Calculations on a surface O atom (bonded to H and 2 Hf; 0.1 Å above the adsorbate-free surface's top heavy atom) beside reacted CF3COOH (split into C2F3O2 (on Hf) and H (on O)) on clean monoclinic HfO2(-111) slab (surface coverage 0.76 nm⁻²) with r2SCAN+rVV10 (remark: other products may be lower) yield a bond length O-H of 0.96 Å, a shortest bond length O-Hf of 2.15 Å and a longest bond length O-Hf of 2.22 Å.
Calculations on the P_Si–O_i pair in low quartz (SiO2) (overall spin moment 0 μB when the defect charge is +1, 1 μB when it is 0, metastable arrangement when it is 0) with DD-r2SCAN (remark: a lower electronic state was found; such values missed their lab check) yield a relaxation energy (charge +1, from the geometry of charge 0) of 4.54 eV and a relaxation energy (charge 0, from the geometry of charge +1) of 5.75 eV.